Calculated properties

WAl<sub>3</sub> in P4/mmm | PBEsol (remark: doubtful) | electronic density of states near the Fermi level (within about 0.2 eV): 0.492 states/eV per atom | ⟨v<sub>F</sub>⟩: 5.954 10⁵ m/s
Hf<sub>2</sub>PS<sub>2</sub> in R-3m | LDA | electronic density of states near the Fermi level (within about 0.2 eV): 0.312 states/eV per atom